Compound, Symmetry, System, Functional, Remark, Density of states within about 0.4 eV of the Fermi level [states/eV per atom]
La2AgGa10, "C2/m, no. 12", "V_Ga^{0} (site 1 of 4), periodic cell with 26 atoms", r2SCAN, "doubtful: the k-mesh, or the interpolation on it, may be too coarse", 0.316